[HSE12] MgTi₂C (space group R3m): atomic volume = 15.2 A^3/atom
[r2SCAN+SOC] CaZrTiPt₂ (space group I4̄m2): atomic volume = 21.6 A^3/atom
[HISS] ordered Mg₀.₅Zn₀.₅La (space group Fm3̄m): atomic volume = 29.2 A^3/atom
[PBEsol] ordered Zn₀.₂₅Cd₀.₂₅Hg₀.₅Te (space group P4̄2m): atomic volume = 32.7 A^3/atom
[r2SCANh] Ag₂CuTaTe₄ (space group P4̄2m), pressure: 3 GPa: atomic volume = 28.0 A^3/atom
[PBEsol] La₃CuSnSe₇ (space group P6₃), +1.2% (0001) biaxial strain: atomic volume = 25.7 A^3/atom
[PBEsol] Ag5Au (space group Pmmm): atomic volume = 16.7 A^3/atom
[HSE06] LaPt₃Al₂ (space group P6/mmm): atomic volume = 18.1 A^3/atom